Computed values

formula; case; functional; remark; result
(100)-oriented Si0.5Ge0.5 in the 2×1 dimer reconstruction with one chemisorbed Cl at every dimer atom; "Al atom (in C4H10AlO; bonded to O and C, and to Cl of the surface) of reacted AlMe2(OiPr) (split into C4H10AlClO (with Cl from the slab, with no bond to the surface) and CH3 (on Ge)), coverage 0.82 per nm²"; PBEsol ΔSCF on r²SCAN+rVV10 geometries; "not checked against measurements; one random arrangement of the alloy; other products may be lower"; core-level Al 2p3/2 binding-energy shift (relative to Al bonded to O and 2 C in gaseous AlMe2(OiPr)) 0.09 eV
cubic indium(III) oxide; complex formed by magnesium substituting for indium and nitrogen substituting for oxygen, charge +2, spin 1, on the In site with 6 O at a mean 2.19 Å, about C1 symmetry, nucleus: Mg with 5 O at 1.99 to 2.16 Å and 1 N at 2.33 Å, part of the defect, 2.33 Å from the atom with the most spin; DD-PBE0 on HSE06 geometries; the isotropic part lacks core polarization; "isotropic ²⁵Mg hyperfine coupling a 1.86 MHz; axial ²⁵Mg hyperfine coupling b (A∥ = a + 2b) -0.16 MHz"